First-principles data

monoclinic Pt₂SSe₂Te (#6); HSE06+D3(BJ); density of states within about 0.4 eV of the Fermi level 0.186 states/eV per atom
rhombohedral RhPd₄ (#166), neutral vacancy on the Pd sublattice (next to 9 Pd and 3 Rh), 35-atom supercell; HSE06; density of states within about 0.4 eV of the Fermi level 1.124 states/eV per atom
tetragonal In₃SbSe₂ (#139), neutral vacancy on the Sb sublattice, 30-atom supercell; HSE06; density of states within about 0.4 eV of the Fermi level 0.237 states/eV per atom
TiAl7 (C2/m), Nb substituting for Ti, 1 in 9; HISS (remark: doubtful); density of states within about 0.4 eV of the Fermi level 0.377 states/eV per atom
Ta2W3S8Se2 (P1), V substituting for Ta (site 2 of 2), 1 in 4; r2SCAN+D3(BJ); density of states within about 0.4 eV of the Fermi level 0.240 states/eV per atom
hexagonal Ti₃Cr₂Si₃ (#193), neutral interstitial H, 32-atom supercell; r2SCAN (remark: doubtful: the average over energy may be far from the value at the Fermi level itself, and can even change the other way); density of states within about 0.4 eV of the Fermi level 0.726 states/eV per atom
Zr7TaAu2C4As2 (Cm), close pair; WC; density of states within about 0.4 eV of the Fermi level 0.522 states/eV per atom
cubic Ti₃Cu₃O (#227); LDA (remark: doubtful: the average over energy may be far from the value at the Fermi level itself, and can even change the other way); density of states within about 0.4 eV of the Fermi level 0.915 states/eV per atom
tetragonal Nb₂MoRu (#123), neutral Ru-on-Mo antisite, 32-atom supercell; r2SCAN+SOC; density of states within about 0.4 eV of the Fermi level 0.565 states/eV per atom
cubic Hf₂Pd (#227), neutral interstitial N, 24-atom supercell; PBEsol; density of states within about 0.4 eV of the Fermi level 1.007 states/eV per atom
4Hb-TaS₂, Sb atom occupying a S lattice site (site 1 of 2), 1/24 substitution; OFR2; density of states within about 0.4 eV of the Fermi level 0.523 states/eV per atom
Hf2Zr2Se3STe4 (Cm); rev-vdW-DF2; density of states within about 0.4 eV of the Fermi level 0.287 states/eV per atom; energy of mixing from HfZrSe2Te2 and HfZrS2Te2 in the P-3m1 structure 0.044 meV/atom
MoPt4 (I4/mmm); WC; density of states within about 0.4 eV of the Fermi level 1.044 states/eV per atom
cubic Sr₃InO (#221), neutral vacancy on the O sublattice, 40-atom supercell; SG4; density of states within about 0.4 eV of the Fermi level 0.685 states/eV per atom
monoclinic Cu₂SeS (#4); WC; density of states within about 0.4 eV of the Fermi level 0.203 states/eV per atom
tetragonal Zr₃Pt₅ (#123), Hf atom occupying a Zr lattice site (14-fold site), 1/12 substitution; r2SCAN+rVV10; density of states within about 0.4 eV of the Fermi level 0.423 states/eV per atom